Computed values

PBE run on orthorhombic NiGe in Pnma, -1% biaxial strain in the (010) plane finished: density of states within about 0.2 eV of the Fermi level = 0.313 states/eV per atom, mean in-plane stress, positive in tension = -1.496 GPa
PBE run on orthorhombic Ge5 Si4 Zr1 in Imm2, #44 finished: density of states within about 0.2 eV of the Fermi level = 0.249 states/eV per atom
PBEsol run on orthorhombic Au1 Pd2 in Immm, #71 finished: density of states within about 0.2 eV of the Fermi level = 1.322 states/eV per atom
PBEsol run on beta-tin, under biaxial strain of +0.5% in the (110) plane finished: density of states within about 0.2 eV of the Fermi level = 0.476 states/eV per atom, mean Fermi velocity = 12.75 10⁵ m/s, energy relative to the unstrained cell = 0.427 meV/atom, mean in-plane stress, positive in tension = 0.504 GPa
PBEsol run on monoclinic Ge1 Ni3 Pt1 Si3 in Pm, #6, under biaxial strain of +4.5% in the (010) plane finished: density of states within about 0.2 eV of the Fermi level = 0.355 states/eV per atom, energy relative to the unstrained cell = 21.12 meV/atom, mean in-plane stress, positive in tension = 4.718 GPa
r2SCAN run on Zr2SiGe in Immm finished: density of states within about 0.2 eV of the Fermi level = 0.360 states/eV per atom, mean Fermi velocity = 4.716 10⁵ m/s
PBEsol run on Pd3Ni3GeSi2 in P-6, +1.5% biaxial strain in the (0001) plane finished: density of states within about 0.2 eV of the Fermi level = 0.265 states/eV per atom
PBEsol run on TaWSi4 in Cmmm, on the lattice of VWSi4 finished: density of states within about 0.2 eV of the Fermi level = 0.226 states/eV per atom
r2SCAN run on hexagonal Ge1 Pd6 Si2 in P-6, #174 (remark: doubtful: the k-mesh, or the interpolation on it, may be too coarse) finished: density of states within about 0.2 eV of the Fermi level = 0.213 states/eV per atom
r2SCAN+rVV10 run on orthorhombic ordered Sn1.5Ge0.5C in Imm2, #44 finished: density of states within about 0.2 eV of the Fermi level = 0.072 states/eV per atom
PBE run on cubic Ga1 Si1 in Fm-3m, #225 finished: density of states within about 0.2 eV of the Fermi level = 0.442 states/eV per atom, mean Fermi velocity = 13.26 10⁵ m/s, energy relative to the I-4m2 structure = 45.27 meV/atom
PBE run on orthorhombic B1 Co1 Mn1 in Fmmm, #69 finished: density of states within about 0.2 eV of the Fermi level = 0.824 states/eV per atom, spin polarisation near the Fermi level = 9.42 %, largest spin moment on one atom = 1.209 μB
r2SCAN run on tetragonal Al3 Cu3 Ni2 in P4mm, #99, at a pressure of 10 GPa finished: density of states within about 0.2 eV of the Fermi level = 0.355 states/eV per atom
PBE run on WReS3Te in P3m1 finished: density of states within about 0.2 eV of the Fermi level = 0.346 states/eV per atom
LDA run on L12 MnPt3 in Pm-3m, #221, at a pressure of 1.5 GPa finished: density of states within about 0.2 eV of the Fermi level = 0.906 states/eV per atom, mean Fermi velocity = 3.728 10⁵ m/s, spin polarisation near the Fermi level = 31.87 %, largest spin moment on one atom = 3.665 μB; vs experiment: MnPt3 (Pm-3m) at ambient pressure: ordered moment = 3.6 μB (for Mn)
LDA run on cubic Fe1 La2 Mn1 O6 in Fm-3m, #225 finished: density of states within about 0.2 eV of the Fermi level = 0.247 states/eV per atom, spin polarisation near the Fermi level = -99.13 %, largest spin moment on one atom = 3.510 μB
BLYP run on rhombohedral SiC (silicon carbide) in R3m, #160, at a pressure of 3 GPa finished: density of states within about 0.2 eV of the Fermi level = 0.148 states/eV per atom
PBE run on trigonal Fe1 Ni4 Pt1 in P3m1, #156 finished: density of states within about 0.2 eV of the Fermi level = 1.383 states/eV per atom, spin polarisation near the Fermi level = -74.30 %, largest spin moment on one atom = 2.581 μB
LDA run on tetragonal Al6 Co2 Rh1 in P4/mmm, #123, at a pressure of 4 GPa finished: density of states within about 0.2 eV of the Fermi level = 0.428 states/eV per atom
LDA run on rhombohedral Ag4 Cd2 Mg1 Sn1 in R-3m, #166 finished: density of states within about 0.2 eV of the Fermi level = 0.241 states/eV per atom
PBEsol run on Zn3P2 in Pn-3m finished: density of states within about 0.2 eV of the Fermi level = 0.132 states/eV per atom
r2SCAN run on ZrScInC in P-6m2, -1% biaxial strain in the (10-10) plane finished: density of states within about 0.2 eV of the Fermi level = 0.539 states/eV per atom, energy relative to the unstrained cell = 2.901 meV/atom, mean in-plane stress, positive in tension = -2.470 GPa
PBE run on B2 NiGa in Pm-3m, #221 finished: density of states within about 0.2 eV of the Fermi level = 0.458 states/eV per atom, mean Fermi velocity = 6.646 10⁵ m/s
revTPSS run on orthorhombic Al1 Cu1 Ti2 in Cmmm, #65, at a pressure of 2 GPa finished: density of states within about 0.2 eV of the Fermi level = 1.016 states/eV per atom, mean Fermi velocity = 3.055 10⁵ m/s
PBEsol run on tetragonal Ag1 Cu1 In4 in I422, #97, +3% [001] uniaxial strain, lateral dimensions fixed finished: density of states within about 0.2 eV of the Fermi level = 0.402 states/eV per atom, uniaxial stress, positive in tension = 1.999 GPa
revTPSS run on Hf2ZrRuN4 in Pmmm, +1.6% biaxial strain in the (001) plane, other dimensions held finished: density of states within about 0.2 eV of the Fermi level = 0.345 states/eV per atom
PBE run on cubic Ag1 Au1 Zn2 in Fm-3m, #225, (001)-plane biaxial strain: +2.4%, cell clamped out of plane finished: density of states within about 0.2 eV of the Fermi level = 0.243 states/eV per atom, mean Fermi velocity = 14.12 10⁵ m/s, energy relative to the unstrained cell = 12.56 meV/atom, mean in-plane stress, positive in tension = 4.708 GPa
vdW-DF2 run on cubic P1 Pb2 S6 Sc1 in Fm-3m, #225, at a pressure of 2 GPa finished: density of states within about 0.2 eV of the Fermi level = 0.656 states/eV per atom
PBEsol run on tetragonal Fe1 Li2 Te2 in P-4m2, #115, under biaxial strain of -1% in the (001) plane (remark: not the ground state) finished: density of states within about 0.2 eV of the Fermi level = 0.900 states/eV per atom, spin polarisation near the Fermi level = -81.28 %, largest spin moment on one atom = 3.198 μB, energy relative to the unstrained cell = 0.679 meV/atom, mean in-plane stress, positive in tension = -0.405 GPa
r2SCAN run on orthorhombic C4 Ge1 Pb5 in Imm2, #44 finished: density of states within about 0.2 eV of the Fermi level = 0.104 states/eV per atom
LDA run on tetragonal Cd3 S2 Sn1 Te2 in P4/mmm, #123, at a pressure of 1 GPa finished: density of states within about 0.2 eV of the Fermi level = 0.213 states/eV per atom
PBEsol run on rhombohedral ordered CdSe0.5Te0.5 in R-3m, #166 finished: density of states within about 0.2 eV of the Fermi level = 0.319 states/eV per atom, mean Fermi velocity = 4.770 10⁵ m/s